revTPSS predicts that ordered PbS0.5Se0.25Te0.25 [Pm, #6] (remark: doubtful: it includes the strain energy of another functional's geometry) has a formation energy from the elements of -0.47 eV/atom.
GGA-PBE predicts that CsScHf2O6 [Amm2, #38] has a formation energy from the elements of -3.06 eV/atom.
WC predicts that Al2AsSb [P-4m2] has a formation energy from the elements of -0.27 eV/atom.
LAK predicts that Sr2HfRuO6 [P4/mcc, #124] (remark: doubtful: it includes the strain energy of another functional's geometry) has a formation energy from the elements of -2.88 eV/atom.
GGA-PBE predicts that ordered Ge0.5Si2.5N4 [Pm, #6] has a formation energy from the elements of -0.87 eV/atom.
LAK gives WSnS4 [Imma, #74] (remark: doubtful: it includes the strain energy of another functional's geometry) a formation energy from the elements of -0.48 eV/atom.
GGA-PBEsol gives Hf2Nb2TiC5 [R3m] a formation energy from the elements of -0.85 eV/atom.
GGA-PBEsol gives PbCdS2 [P3m1, #156] a formation energy from the elements of -0.54 eV/atom.